CsLi2(OH)3 (P21/m) by HSE06 hybrid DFT => theoretical E_gap 6.15 eV
wurtzite BeTe (P63mc) by HSE06 hybrid DFT => theoretical E_gap 2.89 eV; vs experiment: BeTe (F-43m): band gap 2.8 eV
K3Cu3Nb2Se8 (C2/c) by HSE06 hybrid DFT => theoretical E_gap 2.42 eV
Sr3Sn4Se7 (Imm2) by HSE06 hybrid DFT => theoretical E_gap 1.07 eV